Simulation summary

CsMgSbCl$_{6}$ (space group P312, No. 149) / r2SCAN shifted to the HSE06 gap + SOC / refractive index at 589 nm (across c): 1.87 / refractive index at 589 nm (along c): 1.84
Rb2PaS3 (space group C2/m) / r2SCAN+rVV10 / sizes of spin moments (with spin-orbit coupling, Pa): 0.86 μB
Zn2Sn3O8 (space group C2/m) / r2SCAN meta-GGA / bulk over shear modulus: 2.54 / longitudinal sound speed: 5.74 km/s / transverse sound speed: 2.92 km/s / mean sound speed: 3.27 km/s / Debye temperature: 422 K / minimum lattice thermal conductivity: 1.2 W/(m K)
AlCl4 (space group C2/m) / HSE06 hybrid DFT / theoretical least direct gap: 4.11 eV / theoretical band gap with spin-orbit coupling: 4.10 eV
Ca$_{2}$Pd$_{3}$SnGe$_{4}$ (space group P-4m2, No. 115) / r2SCAN meta-GGA / colour CIELAB (L*): 76 / colour CIELAB (a*): 5 / colour CIELAB (b*): 5 / colour CIELAB (C*): 7
In$_{6}$GaBi$_{2}$ (space group C2/m, No. 12) / r2SCAN+rVV10 / mean Bader basin volume (In): 26.0 Å³ / mean Bader basin volume (Ga): 22.3 Å³ / mean Bader basin volume (Bi): 32.9 Å³
La$_{2}$Ni$_{3}$PdSb$_{4}$ (space group P-4m2, No. 115) / r2SCAN meta-GGA / nearest neighbours (Ni–Sb): 2.52 Å / nearest neighbours (Pd–Sb): 2.65 Å / nearest neighbours (La–Ni): 3.35 Å
Mg$_{3}$RhIr$_{2}$Sn$_{3}$ (space group P-62m, No. 189), 119Sn Mössbauer spectroscopy / r2SCAN meta-GGA / isomer shift against CaSnO3 or SnO2 (Sn): 1.71 mm/s / quadrupole splitting (Sn): -1.09 mm/s / field gradient Vzz (Sn): 12.9 ×10²¹ V/m² / field gradient's asymmetry (Sn): 0.32